Computed values

Crystal & Space group & Case & Theory & Nearest-neighbour distance d$_{NN}$ of B (neighbour: Ga), charge 0 [Å] & B displacement from the ideal lattice site, charge state 0 [Å] & Nearest-neighbour distance d$_{NN}$ of B (neighbour: Ga), charge -1 [Å] & B displacement from the ideal lattice site, charge state -1 [Å] \\
\hline
Ga$_{3}$AlP$_{4}$ & P-43m & B dopant on a P site (B$_{\mathrm{P}}$), ordered alloy & r2SCAN & 2.11 & 0.07 & 2.08 & 0.09 \\